MACE-MPA-0 (machine-learned potential) gives SiYb [Cmcm] (+1.6% uniaxial deformation along [100], cell otherwise fixed) a lowest q = 0 optical phonon frequency ν_opt (minus sign if imaginary) of 61.85 1/cm.

DFT-PBEsol gives ordered AlAs0.5Sb0.5 [P4/mmm] a lowest q = 0 optical phonon frequency ν_opt (minus sign if imaginary) of -50.08 1/cm.

MACE-MPA-0+D3(BJ) (machine-learned potential) predicts that Ba2O9SrZr3 [Cmmm] has a lowest q = 0 optical phonon frequency ν_opt (minus sign if imaginary) of -61.30 1/cm.

PET-OMat-S (machine-learned potential) predicts that CrN2Ta [R-3m] has a lowest q = 0 optical phonon frequency ν_opt (minus sign if imaginary) of -209.8 1/cm.

AM05 predicts that ordered Sn0.125Si0.875 [P-43m] ((001) plane strained biaxially by +0.5%) has a lowest q = 0 optical phonon frequency ν_opt (minus sign if imaginary) of 93.20 1/cm.

PBE+D3 gives ordered Cd0.5Hg0.5Te [P-4m2] a lowest q = 0 optical phonon frequency ν_opt (minus sign if imaginary) of 18.62 1/cm.

DFT-PBE predicts that tetragonal KNbO3 ((001) plane strained biaxially by -0.8%) (remark: doubtful) has a lowest q = 0 optical phonon frequency ν_opt (minus sign if imaginary) of 22.34 1/cm.

MACE-MPA-0 (machine-learned potential) predicts that ordered Zr0.5Ti0.5N [P4/mmm] has a lowest q = 0 optical phonon frequency ν_opt (minus sign if imaginary) of 143.7 1/cm.

PET-MAD-S 1.6 (machine-learned potential) gives Au3Zn2 [R-3m] a lowest q = 0 optical phonon frequency ν_opt (minus sign if imaginary) of 28.76 1/cm.

DFT-PBE gives ordered TiSi0.5Ge0.5 [Pmmm] a lowest q = 0 optical phonon frequency ν_opt (minus sign if imaginary) of 81.08 1/cm.

DFT-PBEsol gives GaIn2P3 [Imm2] (shear strain of +2.25% between the [010] and [001] directions) a lowest q = 0 optical phonon frequency ν_opt (minus sign if imaginary) of 66.10 1/cm.

MACE-MPA-0 (machine-learned potential) predicts that AsInNi2 [Pmn21] has a lowest q = 0 optical phonon frequency ν_opt (minus sign if imaginary) of 74.77 1/cm.

DFT-PBEsol predicts that CaClPSr [P4/mmm] has a lowest q = 0 optical phonon frequency ν_opt (minus sign if imaginary) of 91.18 1/cm.

PBE+D3(BJ) gives ZrSe2 [P-3m1] (-2% uniaxial strain along [1-100]) a lowest q = 0 optical phonon frequency ν_opt (minus sign if imaginary) of 103.6 1/cm.

DFT-PBEsol gives AsB3P2 [I-4m2] (+1% uniaxial deformation along [100], cell otherwise fixed) a lowest q = 0 optical phonon frequency ν_opt (minus sign if imaginary) of 208.6 1/cm.

DFT-PBEsol predicts that AsGa [P63mc] (in the unit cell of InAs) has a lowest q = 0 optical phonon frequency ν_opt (minus sign if imaginary) of 61.82 1/cm.

PET-OMat-S (machine-learned potential) gives Al2In3NSb4 [R3m] a lowest q = 0 optical phonon frequency ν_opt (minus sign if imaginary) of 19.49 1/cm.

DFT (LDA) predicts that SiO2 [Fd-3m] (+2.4% uniaxial strain along [111]) has a lowest q = 0 optical phonon frequency ν_opt (minus sign if imaginary) of -83.10 1/cm.

CHGNet 0.3.0 (machine-learned potential) gives InP [Pa-3] (on the lattice of InAs) a lowest q = 0 optical phonon frequency ν_opt (minus sign if imaginary) of 23.39 1/cm.

PET-OMat-S (machine-learned potential) gives HfTa3O8 [C2/m] a lowest q = 0 optical phonon frequency ν_opt (minus sign if imaginary) of -169.1 1/cm.

DFT-PBEsol gives calcite-type BGaO3 [R-3c] a lowest q = 0 optical phonon frequency ν_opt (minus sign if imaginary) of 214.0 1/cm.

DFT-PBE predicts that GeHfO4 [P-4m2] has a lowest q = 0 optical phonon frequency ν_opt (minus sign if imaginary) of -47.07 1/cm.

PET-OMat-S (machine-learned potential) gives ordered Ta0.5Nb0.5N [P3m1] a lowest q = 0 optical phonon frequency ν_opt (minus sign if imaginary) of 77.78 1/cm.

DFT-PBEsol predicts that Pb3S2Se [I4/mmm] ((001) plane strained biaxially by -0.5%) has a lowest q = 0 optical phonon frequency ν_opt (minus sign if imaginary) of 30.47 1/cm.